zircon-type LuVO₄, (110)-oriented surface, 5.0 Å film by BLYP (remark: doubtful: it includes the strain energy of another functional's geometry) => surface formation energy 0.65 J/m2
monoclinic Li₃Al₂GaO₆ (lithium aluminum gallium oxide) (C2/m), (010)-oriented surface, 12.8 Å film by GGA-PBE => IP 5.96 eV